formula & space group & system & functional & remark & result \\
\hline
Ru5Rh2Al7 & P2/m & Sn substituting for Al (site 3 of 4), 1 in 14 & PBEsol & - & density of states within about 0.4 eV of the Fermi level 0.575 states/eV per atom \\
C1 S1 V2(11$\bar{2}$0) & #166 & 9.1 Å thick film & r2SCAN & - & work function 4.29 eV \\
C1 Si3 & #146 & neutral V$_{Si}$ (site 1 of 5), 48-atom supercell & r2SCAN & - & largest shift of a host atom 1.955 Å \\
PtCuAl & F-43m & (110) surface, 10.2 Å film & LDA & - & density of states within about 0.2 eV of the Fermi level 0.356 states/eV per atom \\
rubidium gallium hydride RbGaH$_{2}$ & #62 & Zn$_{Ga}$, 1 out of 16 & r2SCAN & - & lattice constant a 7.524 Å; lattice constant b 4.429 Å; lattice constant c 9.573 Å; mean distance from the doped site to its 2 nearest neighbours 1.677 Å; change in volume per atom 0.449 % \\
TiS & P63/mmc & C substituting for S, 1 in 18 & HSE06 & - & substitution energy 2.44 eV \\
ordered Hf$_{0.75}$Ti$_{0.25}$Se$_{1.25}$Te$_{0.75}$ & #156 & Cl$_{Se}$ (site 5 of 5), dopant: Cl, 20% & LDA & - & density of states within about 0.4 eV of the Fermi level 0.420 states/eV per atom \\
tantalum tungsten oxide Ta$_{3}$WO$_{6}$ & #146 & - & r2SCAN+D3(BJ) & doubtful: the cells may differ in a second way, such as a distortion that only some of them made, so their differences needn't come from the stated change & density of states within about 0.4 eV of the Fermi level 0.513 states/eV per atom \\